Calculated properties

Calculations on Sr$_{3}$Sc$_{4}$O$_{9}$ (R3, rhombohedral) with HSE yield a computed direct gap E$_{g}$^dir of 5.17 eV, a ρ$_{calc}$ of 4.46 g cm⁻³ and a decomposition energy ΔE$_{d}$ (compound minus competing phases) of 37 meV atom⁻¹.